Simulation summary

Os2CoAs4P2 (P-1) by HSE -> calculated band gap 1.04 eV
Y3CNS (P3m1) by HSE -> calculated band gap 0.64 eV
alpha-MnTe by HSE -> calculated band gap 1.32 eV [experiment: optical gap 1.3 eV (NiAs type, approximate value)]
strontium palladium oxide (Sr2Pd3O8) (R-3m) by HSE -> calculated band gap 2.41 eV